Simulation summary

According to r2SCAN+rVV10, a bilayer of SnSSe (S-Sn-Se from the bottom) on SnSSe (Se-Sn-S from the bottom) midway between AcB CaB and AcB AbC stacking (stacking notation starts at the bottom, capitals mark anions) (remark: not checked against measurements) has an energy relative to AcB CaB stacking of 19.09 meV per unit cell and an interlayer spacing between the facing atomic planes of 3.156 Å.